r2SCAN + T-matrix and Boltzmann transport predicts that interstitial F in bixbyite In2O3 (Ia-3) (charge -1, no free-carrier scattering, 1e20 defects/cm³) (remark: this method missed its lab check on dopants that give free carriers; the defect's scattering is probably a little low) has a κL (300 K, massless defect, IFC perturbation only) of 12.6 W/(m·K).
PBEsol (partly with r2SCAN force constants) + T-matrix and Boltzmann transport gives Li_C in 4H-SiC (P6_3mc) (4H, C k site, +3 charge state, off-center Li, resembling a vacancy–interstitial pair, free-carrier scattering neglected, defect concentration 1×10²⁰ cm⁻³) (remark: the same calculation in r2SCAN missed its lab check on dopants that give free carriers; the defect's scattering is probably a little low; from a small supercell, whose images affect the defect strongly) a lattice thermal conductivity perpendicular to the c axis at 300 K of 159 W/(m·K) and a κL ∥ c at 300 K of 147 W/(m·K).
HSE06 (partly with r2SCAN force constants) + T-matrix and Boltzmann transport predicts that Ag_Ga in ZB GaAs (charge state -2, free-carrier scattering neglected) (remark: the same calculation in r2SCAN missed its lab check on dopants that give free carriers; the defect's scattering is probably a little low) has a lattice thermal conductivity (LTC) with 1 × 10^17 defects/cm^3 at T = 300 K of 46.1 W/(m·K), a κL at 300 K with 1 × 10¹⁸ defects/cm³ of 45.1 W/(m·K), a κ_lat(300 K) at a defect concentration of 1×10¹⁹ cm⁻³ of 39.6 W/(m·K), a κL at 300 K with 1 × 10²⁰ defects/cm³ of 25.7 W/(m·K) and a lattice part of the thermal conductivity at 300 K with 1 × 10²¹ defects per cm³ of 11.7 W/(m·K).
r2SCAN + T-matrix and Boltzmann transport predicts that Na_Al in cubic AlP (charge -2, defect conc. 1E20 cm-3, w/o free-carrier scattering) (remark: this method missed its lab check on dopants that give free carriers) has a κL (300 K, defect mass perturbation only) of 104 W/(m·K).